Computed values

Within ωB97M-V//ωB97X-D3(BJ), gaseous GeMe2Cl (name: chlorodimethylgermanium) is found to have a Ge 4p character of the excess-electron orbital in the relaxed anion of 46 %, a Ge 4s character of the excess-electron orbital in the relaxed anion of 22 %, a C 2p character of the excess-electron orbital in the relaxed anion of 14 %, a Cl 3p character of the excess-electron orbital in the relaxed anion of 8 %, a H 1s character of the excess-electron orbital in the relaxed anion of 6 % and an excess-electron orbital RMS radius (optimised anion) of 2.0 angstrom.
gaseous GeEt3Cl (name: chlorotriethylgermane) was studied in ωB97M-V//ωB97X-D3(BJ) (remark: the ion is at best metastable), where its Ge 4p character of the excess-electron orbital in the relaxed anion equals 43 %, its Cl 3p character of the excess-electron orbital in the relaxed anion equals 16 %, its Ge 4s character of the excess-electron orbital in the relaxed anion equals 16 %, its C 2p character of the excess-electron orbital in the relaxed anion equals 12 %, its H 1s character of the excess-electron orbital in the relaxed anion equals 6 % and its excess-electron orbital RMS radius (optimised anion) equals 2.1 angstrom.
Within ωB97M-V//ωB97X-D3(BJ), gaseous Ge(NMe2) (name: (dimethylamido)germanium) (remark: a ground state's spin is unsure) is found to have a Ge 4p character of the excess-electron orbital in the relaxed anion of 86 %, a N 2p character of the excess-electron orbital in the relaxed anion of 8 % and an excess-electron orbital RMS radius (optimised anion) of 2.3 angstrom.
gaseous GeH (name: germylidyne radical) was studied in ωB97M-V//ωB97X-D3(BJ), where its Ge 4p character of the excess-electron orbital in the relaxed anion equals 100 % and its excess-electron orbital RMS radius (optimised anion) equals 2.0 angstrom.
Within ωB97M-V//ωB97X-D3(BJ), gaseous GeMe2Et (name: ethyldimethylgermanium) is found to have a Ge 4p character of the excess-electron orbital in the relaxed anion of 56 %, a Ge 4s character of the excess-electron orbital in the relaxed anion of 19 %, a C 2p character of the excess-electron orbital in the relaxed anion of 11 %, a H 1s character of the excess-electron orbital in the relaxed anion of 8 % and an excess-electron orbital RMS radius (optimised anion) of 2.0 angstrom.